Calculated properties

The (110) surface of barium palladium hafnium oxide (Ba2PdHfO6) (Fm-3m) was studied in r2SCAN+rVV10, where its γ_surf equals 1.78 J m-2.